Calculated properties

At the r2SCAN meta-GGA level, interstitial O in amorphous Ga-Zn oxide (Ga:Zn = 5:1) (at a site where it rests at charge 0 as a peroxide ion, with O bonded to Zn at 2.05 Å, Ga at 2.11 Å, Ga at 2.34 Å, and O bonded to Ga at 1.83 Å, Fermi level at the conduction band minimum, against ½O2) (remark: a learned potential made the glass; not checked against measurements, and a related check on crystals missed; one site in one model) shows a defect formation energy, q = 0 of 0.94 eV and a defect formation energy, q = -2 of -1.85 eV.